Calculations on apatite-type Ca5(PO4)3Br with DFT (r2SCAN) yield an ε∞ of 2.94, an ionic contribution to the dielectric constant of 7.04, a refractive index of 1.71, a linear birefringence of 0.015, a below-gap reflectance of 0.069 and an αe of 26.1 Å³ per formula unit. In the lab, it shows a refractive index of 1.682 (apatite, at 589 nm, in the basal plane).

With hybrid DFT (HSE06), we obtain for Sr2Fe(BO3)2 in C2/m an ε∞ of 3.13, a refractive index of 1.77, a linear birefringence of 0.089, a below-gap reflectance of 0.077 and an αe of 12.7 Å³ per formula unit.

Calculations on ZnTeO4 in Pnc2 with DFT (r2SCAN) yield an ε∞ of 4.52, an ionic contribution to the dielectric constant of 9.62, a refractive index of 2.13, a linear birefringence of 0.065, a below-gap reflectance of 0.130 and an αe of 8.54 Å³ per formula unit.

With r²SCAN+U and HSE06, we obtain for Sr4Ni3O9 in P321 an ε∞ of 4.68, an ionic contribution to the dielectric constant of 17.2, a refractive index of 2.16, a linear birefringence of 0.314, a below-gap reflectance of 0.135 and an αe of 26.4 Å³ per formula unit.